Simulation summary

1. C2H6 adsorbed on hydroxylated α-quartz SiO2(0001) with 9.7 geminal OH groups per nm², associative (non-dissociative) adsorption at 0.70 nm⁻²: ωB97M-V//r2SCAN+rVV10 (remark: the same calculation in r2SCAN+rVV10 missed its lab check) ΔE_ads (negative means binding) -0.23 eV